Calculated properties

At the DFT-PBEsol level, a neutral vacant S site (VS) (site 3 of 3) in Cd2Zn4S3Se3 [P3m1] (cell size N_atoms = 48) shows a calculated maximum gap around the Fermi energy of 0.898 eV and a calculated energy gap between occupied and unoccupied states of 0.898 eV.
At the r2SCANh level, a Br substitutional on O (BrO) (site 3 of 8) in SiO2 [P1] (1 out of 32) (remark: doubtful) shows a calculated maximum gap around the Fermi energy of 3.334 eV. Experiment gives undoped SiO2 (phase not stated) a band gap of 9.0 eV (300 K).
According to r2SCANh, a C substitutional on N (CN) (site 2 of 4) in ScGa3Al2N6 [R3] (1 out of 24) has a calculated maximum gap around the Fermi energy of 2.480 eV, a calculated energy gap between occupied and unoccupied states of 1.173 eV, a net spin magnetisation per cell of 1 μ_B and a maximum local spin moment of 0.429 μ_B.
At the hybrid DFT (HSE06) level, Rb5AgO2Te [P4/mmm] shows a calculated maximum gap around the Fermi energy of 2.402 eV and a calculated energy gap between occupied and unoccupied states of 2.402 eV.